Q: What does r2SCAN+rVV10 give for AgReO4 (I41/a)?
A: The bulk modulus is 56 GPa.
Experimentally, it has a bulk modulus of 31 GPa.

Task: estimate the PBEsol result for the (210) surface of Sc2BiTe (Pbcm).
Answer: work function 4.17 eV

Task: estimate the r²SCAN result for tetragonal Mn2Rh (I4/mmm).
Answer: theoretical band gap 0.00 eV

Q: What does HSE06 give for orthorhombic Ag2SiTe2Se (Cmc21)?
A: The theoretical least direct gap is 1.45 eV.

Task: estimate the r²SCAN result for Ba8La15TiO32 (C2/m).
Answer: energy of formation -3.37 eV/atom

Q: What does r²SCAN give for a (001) slab of orthorhombic ZrPtZn (Cmcm) (remark: on (001), O next to Zr, H to Pt and Zr)?
A: The barrier to splitting adsorbed H2O in r2SCAN is 0.40 eV, the transition-state energy for splitting H2O in r2SCAN is -0.624 eV and the energy of H2O's fragments side by side in r2SCAN is -1.59 eV.

Task: estimate the r2SCAN+rVV10 result for Ti5Pd (Cmmm).
Answer: volume 16.4 Å³/atom

Q: What does r²SCAN give for a (10-1) slab of monoclinic Ba4HgSn11O16 (Pm)?
A: The surface energy is 0.36 J/m2.

Task: estimate the r²SCAN result for rhombohedral Sc2CdO (R-3m).
Answer: bulk modulus 101 GPa

Q: What does r²SCAN give for η-Ta2N3?
A: The elongation of the equilibrium shape is 1.02 and the mean surface energy of the equilibrium shape is 1.961 J/m².

Q: What does r²SCAN give for rhombohedral ThSc2 (R-3m)?
A: The shear modulus is 37 GPa and the Young's modulus is 90 GPa.

Task: estimate the r²SCAN result for Fe2NiGa inverse Heusler alloy.
Answer: bulk modulus 178 GPa

Task: estimate the HSE06 (on a learned potential's structures, which DFT didn't relax again where its forces were small, with any size correction from that potential's own relaxations, and in HSE06's lattice) result for tetragonal Ba8HfTi7O24 (I4mm).
Answer: migration barrier for interstitial H in all three directions, by HSE06 0.63 eV

Q: What does r²SCAN give for monoclinic Hf3TiN2 (C2/m)?
A: The net moment is 0.00 μB/atom.

Task: estimate the r²SCAN result for a (01-18) slab of rhombohedral TaW4 (R-3m).
Answer: surface energy 3.62 J/m2

Task: estimate the r²SCAN result for the (013) surface of BaNd2NiO5 (Immm).
Answer: surface energy 0.95 J/m2

Q: What does r²SCAN give for Ga at infinite dilution in titanium silicon carbide MAX phase?
A: The heat of solution of Ga on C's site is 3.53 eV, the heat of solution of Ga on C's site at saturation is 4.10 eV and the change of volume by one atom of Ga on C's site is 12.7 Å³.

Q: What does an optimally tuned hybrid (PBE-based) give for baddeleyite-type hafnium oxide?
A: The tuned share of exact exchange at short range is 26.7 % and the spread of the Wannier function that it's tuned on is 1.07 Å².

Task: estimate the r²SCAN result for tetragonal LiGd4Pd2Sb (I4/mcm).
Answer: largest atomic moment 7.22 μB, magnetisation 0.00 T, size of the spin polarisation at Fermi level 0.00 % and lead of parallel spins over the best other order -17 meV per magnetic atom

Task: estimate the r²SCAN result for a (001) slab of CaFe2O4-type BaLa2O4.
Answer: semilocal electron affinity 1.19 eV and semilocal ionisation energy 4.78 eV

Q: What does TDDFT on the F centre (PBE0, in an embedded cluster) give for Sr4Al6O12Se (I-43m)?
A: The mean energy of the F centre's absorption band by TDDFT is 2.35 eV, the photon energy of the lowest part of the F centre's band by TDDFT is 2.351 eV and the splitting of the F centre's band by TDDFT is 0.00 eV.

Q: What does QSGW with the vertex give for rhombohedral Sr4Se3S (R-3m)?
A: The band gap by QSGW with the vertex is 4.42 eV and the least direct gap by QSGW with the vertex is 5.01 eV.

Task: estimate the r2SCAN+rVV10 result for a (0001) slab of trigonal TbGaI (P-3m1).
Answer: work function 4.23 eV

Q: What does DD-r2SCANH with spin-orbit coupling give for K2NiF4-type potassium tetrafluorozincate?
A: The excess of the least direct gap over the band gap by DD-r2SCANH is 1.24 eV.